Computed values

Task: estimate the DFT (r2SCAN) result for the (110) facet of intermetallic IrRh3 (space group Pmmm, no. 47) (d_slab = 6.6 Å).
Answer: density of states N(E) averaged over approximately E_F ± 0.2 eV 1.428 states/eV per atom

Task: estimate the hybrid DFT (HSE06) result for bromine at the tellurium position (next to 3 Bi) in a sheet of BiSbSeTe2 (with 12.5% bromine) (remark: doubtful).
Answer: work function Φ 4.19 eV

Task: estimate the DFT (r2SCAN) result for potassium at the rubidium position in RbCdZrF7 (rubidium cadmium zirconium fluoride) (space group Cmcm, no. 63) (substitution level 1/4).
Answer: cell length a 6.796 Å, b-axis lattice constant 10.92 Å, lattice constant c 8.465 Å, ⟨d⟩ from the doped site to its 10 NNs 2.978 Å and volumetric strain based on volume per atom -2.584 %

Q: What does DFT (LDA) give for Pb substituting for In in InGaSb2 (space group Pmc21) (1 in 8) (remark: doubtful: it includes the strain energy of another functional's geometry)?
A: The ΔE_sub is 0.87 eV.

Q: What does r2SCAN+rVV10 give for the (100) facet of In3Ga2As2Sb3 (space group I-4m2, no. 119) (d_slab = 4.4 Å)?
A: The surface energy γ is 0.52 J/m2.

Task: estimate the DFT (PBEsol) result for nitrogen at the oxygen position (site 2 of 3) in RbTaP2O8 (space group C2/m, no. 12) (substitution level 1/24).
Answer: net spin magnetic moment per cell 1 μ_B and maximum spin magnetic moment on a single atom 0.530 μ_B

Task: estimate the DFT (PBEsol) result for the (110) surface of ScZrZn2 (space group P4/mmm) (6.9 Å film).
Answer: density of states N(E) averaged over approximately E_F ± 0.2 eV 1.145 states/eV per atom

Task: estimate the rVV10 result for TiMo4S8Se2 (space group Cm).
Answer: volume per atom 19.1 Å3/atom

Q: What does sX-LDA give for the (311) surface of fluorite-type PtAl2 (space group Fm-3m) (14.2 Å film) (remark: doubtful: it includes the strain energy of another functional's geometry)?
A: The surface energy γ is 1.79 J/m2.

Task: estimate the DFT (r2SCAN) result for intermetallic AuAg5Zn6 (space group C2/m, no. 12).
Answer: volume per atom 15.5 Å3/atom

Q: What does DFT (r2SCAN) give for the (001) facet of intermetallic WPt8 (space group I4/mmm, no. 139) (d_slab = 7.8 Å)?
A: The avg. NN distance r_NN is 2.646 Å, the film thickness (nucleus to nucleus) is 5.865 Å and the smallest interatomic separation is 2.617 Å.

Task: estimate the DFT (r2SCAN) result for lithium at the magnesium position in intermetallic SrMg2Rh (space group Cmcm, no. 63) (substitution level 1/16).
Answer: density of states N(E) averaged over approximately E_F ± 0.4 eV 0.476 states/eV per atom